DFT results

crystal	symmetry	method	remark	ΔE vs. P3m1 order [meV atom⁻¹]
Nb3Si2Sn2Ti	P-6m2, hexagonal	HSE	doubtful: it includes the strain energy of another functional's geometry	-0.365